gas-phase dissociative ionization e⁻ + NbF4(NEtMe) → NbF4 + NEtMe⁺ (rearranged) + 2 e⁻ by PBE0-D3(BJ)//ωB97X-D3(BJ) (remark: not checked against measurements) => thermochemical threshold energy at 0 K 8.25 eV